DFT results

gaseous Co(SiH3)(CO)2 was studied in PBE0-D3(BJ)//ωB97X-D3(BJ) (remark: a ground state's spin is unsure), where its ΔE(triplet → singlet) equals 27.7 kJ/mol. the reaction CH3C(CH2)CH2* → CH3C(CH)CH2* + H* on Al-terminated Al3Ta(110) was studied in harmonic transition-state theory on r²SCAN+rVV10//rev-vdW-DF2 (remark: the same calculation in rev-vdW-DF2 missed its lab check on barriers), where its lg(k_fwd/s⁻¹) at 200 °C equals -1.2, its lg(k_fwd/s⁻¹) at 300 °C equals 1.3 and its lg(k_fwd/s⁻¹) at 400 °C equals 3.1. An N atom (bonded to 2 C and Si; one of 3 alike) of intact adsorbed SiH(NMe2)3 on bare Cu(111) (coverage 1.14 per nm²) was studied in r²SCAN ΔSCF on r²SCAN+rVV10 geometries (remark: its lab check passed, but had no case like this; the hole is probably overscreened in this small cell), where its N 1s core-level binding energy relative to EF (calibrated against one experimental peak) equals 398.89 eV. An O atom (bonded to 1 In, 1 Ga and 2 Zn; 3.24 Å from the defect) at interstitial H (charge -1; as H on metal; nearest metals Ga at 1.6 Å, Zn at 2.0 Å, Ga at 2.6 Å, Zn at 3.1 Å and In at 3.2 Å) in a-InGaZnO4 at a low density of 5.53 g/cm³ was studied in LAK on r²SCAN geometries (remark: such values missed their lab check; a learned potential made the glass; usually not the lowest form at this charge), where its ¹⁷O quadrupole coupling C_Q (eQV_zz/h) equals 1.73 MHz. Within PBEsol (partly with r²SCAN force constants) + T-matrix and Boltzmann transport, tungsten substituting for silicon (W_Si) in 4H-silicon carbide (4H polytype, quasi-cubic (k) Si site, charge +2, no free-carrier scattering, averaged over directions) (remark: the same calculation in r2SCAN missed its lab check on dopants that give free carriers; the defect's scattering is probably a little low; rough, as it's largely extrapolated to long waves; from a small supercell, whose images affect the defect strongly) is found to have a lattice thermal conductivity (LTC) with 1 × 10^21 defects/cm^3 at T = 300 K of 34.3 W/(m·K). the gas-phase dissociative electron attachment e⁻ + Hthd → (CH3)3CC(OH)CHCO + tBu⁻ (parent molecule: 2,2,6,6-tetramethyl-3,5-heptanedione (enol)) was studied in ωB97M-V//ωB97X-D3(BJ) (remark: not checked against measurements), where its reaction threshold energy from thermochemistry at 0 K equals 3.72 eV. Within RPBE//r²SCAN+rVV10, the reaction Al* + F* + CH4(g) → Al(CH3)* + HF(g) at a top Al atom (originally bonded to 3 O and 3 F) on α-Al2O3(0001) slab with a fluorinated surface holding 15.3 F per nm² (1.37 nm² cell) (remark: not checked against measurements) is found to have a reaction energy ΔE for taking up the ligand of 3.03 eV. Within ωB97M-V//r²SCAN+rVV10, the reaction Mg(CH3CN)* + 2 Cl* → Mg vacancy + MgCl2(CH3CN)(g) at a top Mg atom (originally bonded to 5 Cl) on (10-14)-oriented MgCl2 surface (1.56 nm² cell) (remark: not checked against measurements) is found to have a desorption energy of the etching product of 3.22 eV.